Simulation summary

r2SCAN+rVV10 run on wurtzite ZnO(10-10) hydroxylated to 3.0 terminal and 3.0 bridging OH plus 3.0 adsorbed H2O per nm², surface O atom (bonded to H and Zn, and to Ti of the adsorbate; accepting an H bond from O; 0.1 Å above the adsorbate-free surface's top heavy atom) beside the adsorbed product of the step O-H* + TiCl4 → O-TiCl3* + HCl, surface concentration Γ = 0.75 nm⁻² (remark: the product may have lower forms) finished: bonded O–H distance = 0.97 Å, bonded O–Zn distance = 1.96 Å, length of the O-Ti bond to the adsorbed species = 2.09 Å, H···acceptor distance of the hydrogen bond accepted from O = 1.94 Å
r2SCAN+rVV10 run on hydroxylated α-Al2O3(0001), with 15.3 bridging OH per nm², O atom (in a molecule with no bond to the surface; bonded to H and P; donating an H bond to O; one of 2 alike) of intact adsorbed BuPO3H2, coverage 0.73 per nm² finished: bonded O–H distance = 1.03 Å, bonded O–P distance = 1.57 Å, H···acceptor distance of the hydrogen bond donated to O = 1.54 Å, height z (z = 0 at the top heavy atom of the adsorbate-free surface) = 2.4 Å